Simulation summary

monoclinic lithium uranium bromide (Li₂UBr₆) [C2/m, no. 12] by r2SCAN+U -> on-site magnetic moment m_U 1.97 μB
AmOS [Cmce] by r2SCAN meta-GGA -> calculated bandgap 0.55 eV